DFT results

[r2SCAN+rVV10] TiCoGe (space group Pnma): ΔHf = -0.59 eV/atom
[SevenNet-0 (machine-learned potential)] CaAu3Zn3 (space group P63/m): ΔHf = -0.39 eV/atom